Simulation summary

Q: What does r2SCAN+rVV10 give for CaMo2N3 (R3m)?
A: The D_calc is 7.00 g/cm^3, the formation energy with respect to competing phases is 104 meV atom⁻¹, the cohesive energy is 5.64 eV per atom and the D(E_F) is 0.18 per eV per atom.

Q: What does r²SCAN give for Eu2NBr (R-3m)?
A: The D_calc is 7.35 g/cm^3, the formation energy with respect to competing phases is -61 meV atom⁻¹, the cohesive energy is 4.23 eV per atom and the D(E_F) is 0.58 per eV per atom.

Q: What does r²SCAN give for GdNiBC (P4/nmm)?
A: The D_calc is 8.05 g/cm^3, the formation energy with respect to competing phases is -18 meV atom⁻¹, the cohesive energy is 6.16 eV per atom and the D(E_F) is 0.19 per eV per atom.

Q: What does r²SCAN give for KNbO2 (P63/mmc)?
A: The D_calc is 5.39 g/cm^3, the formation energy with respect to competing phases is 20 meV atom⁻¹ and the cohesive energy is 5.57 eV per atom.